Simulation summary

[DFT-PBEsol] Ni2Pt2SiGe3 (No. 6), neutral germanium-on-nickel antisite defect (Ge_Ni) (next to 4 Ge, 4 Pt and 2 Si), supercell size: 32 atoms: density of states within about 0.4 eV of the Fermi level = 0.362 states/eV per atom
[DFT (LDA)] (100)-oriented α-magnesium hydride surface (No. 136), slab thickness = 20.1 Å: electron affinity = 3.20 eV
[DFT-PBEsol] Nb2Cr2CN (P21/m): lattice constant a = 6.083 Å, lattice constant b = 3.035 Å, lattice constant c = 7.219 Å, density = 7.869 g/cm³, mean distance to the nearest neighbour = 2.041 Å, β of the conventional cell = 90.03 °
[DFT-PBE] Li4Ag3NaS4 (No. 215): lattice constant a = 6.054 Å